Ni(111) on B-ended HfB2(0001) (aluminium diboride structure) by r2SCAN+rVV10 (remark: this method failed its lab check) → work of separation 5.09 J/m², work of adhesion (at most twice the metal's surface energy) 4.94 J/m², contact angle 0 degrees
monoclinic Pt₅Se₄ (001) on a hexagonal WC (101̄1) substrate by r2SCAN+rVV10 → work of separation 2.64 J/m², shortest distance across 2.45 Å, contact potential 0.97 eV
MgY deposited on CdSe (0001) by r2SCAN → interface energy -2.24 J/m²
tetragonal HfSiO₄ (101) on a cubic Li₃Sb (110) substrate by r2SCAN+rVV10 → work of separation 1.42 J/m², shortest distance across 1.83 Å, interface dipole -2.08 eV
orthorhombic GeS (100)/cubic BaF₂ (111) heterointerface by r2SCAN+rVV10 with HSE06 band edges → valence offset (film less substrate) 4.15 eV, conduction offset (film less substrate) -3.00 eV
trigonal CaMg₂Sb₂ (0001)/cubic MgAl₂O₄ (100) heterointerface by r2SCAN+rVV10 with HSE06 band edges → valence offset (film less substrate) 4.84 eV, conduction offset (film less substrate) -1.26 eV
Si₀.₈Sc₀.₂O₁.₆₃N₀.₁₈ gate dielectric on 1L-WS₂ by r2SCAN (remark: a learned potential made the glass; this method failed its lab check) → insulator density 2.498 g/cm³, insulator's optical permittivity 2.560
cubic BaSe (100)/monoclinic GdTaO₄ (001) heterointerface by r2SCAN+rVV10 with HSE06 band edges (remark: 4f levels left out) → valence offset (film less substrate) 2.79 eV, conduction offset (film less substrate) -0.14 eV
orthorhombic ZrO₂ (210) with a hexagonal WN (0001) overlayer by r2SCAN+rVV10 with HSE06 band edges (remark: this method failed a lab check: a barrier's change between two metals on one substrate) → electron barrier 1.71 eV, hole barrier 3.79 eV
PbFI on WS2 by r2SCAN+rVV10 with HSE06 band edges (remark: this method failed a lab check: barrier for holes) → hole barrier from the lower sheet into the upper 1.110 eV
Zr deposited on CdSe (0001) by r2SCAN → interface energy -0.93 J/m²
hexagonal Ti₃Se₄ (101̄0) on an orthorhombic Pd₂B (110) substrate by r2SCAN+rVV10 → work of separation 1.74 J/m², shortest distance across 2.56 Å, contact potential -0.76 eV
Be₂P₂O₇ gate dielectric on 4H-SiC by dielectric-dependent PBE0 (remark: a learned potential made the glass) → calculated insulator gap 9.626 eV
orthorhombic Sr₂Si (100)/tetragonal ThSiO₄ (110) heterointerface by r2SCAN+rVV10 with HSE06 band edges → valence offset (film less substrate) 5.19 eV, conduction offset (film less substrate) -0.82 eV
hexagonal AlN (112̄0) on a cubic Ni (110) substrate by r2SCAN+rVV10 (remark: this method missed its lab check) → electronic permittivity of the film along the normal 4.20
monolayer BiOCl on Pb(111) by r2SCAN+rVV10 → unrelaxed work of separation 0.294 J/m², spacing 3.344 Å, work function of the contact 3.804 eV, change of vacuum level on adding the sheet 0.525 eV
P4/nmm PaAs2(001) on P-4m2 Ga2AsP(001) [zincblende (100)] by r2SCAN+rVV10 (remark: this method failed a lab check: work of separation) → work of separation 1.43 J/m²
GeO₁.₇₁N₀.₁₉ gate dielectric on Si by r2SCAN (remark: a learned potential made the glass; this method failed its lab check) → insulator density 3.730 g/cm³, insulator's optical permittivity 2.779
Ta₂AlC deposited on Ge (111) by r2SCAN with HSE06 band edges (remark: this method failed its lab check) → electron barrier 0.43 eV, hole barrier 0.22 eV
Li in Al at 800 K by r2SCAN → free energy of segregation to grain boundaries -0.223 eV, segregation energy at the deepest site -0.215 eV, volume added per dissolved atom 0.277 Å³
crystalline TaTi in contact with HfO₂, with 2 O/nm² at the interface by r2SCAN with HSE06 band edges (remark: a learned potential made the glass; doubtful) → hole barrier 4.35 eV
TiO₂ (100) (P4₂/mnm) on a cubic AlSb (110) substrate by r2SCAN+rVV10 → work of separation 1.08 J/m², shortest distance across 1.79 Å, interface dipole 0.11 eV
Al₀.₆₂₅Ga₀.₃₇₅As₀.₂₅Sb₀.₇₅/In₀.₃₁₂₅Ga₀.₆₈₇₅As₀.₅Sb₀.₅ interface, strained to GaSb (001) by HSE06 + spin-orbit coupling → electron barrier from the first layer into the second -0.856 eV, hole barrier from the first layer into the second -0.152 eV, calculated first layer's gap 1.263 eV, calculated second layer's gap 0.254 eV
PtGa2 on β-Ga2O3(100) by r2SCAN → interface energy 1.07 J/m²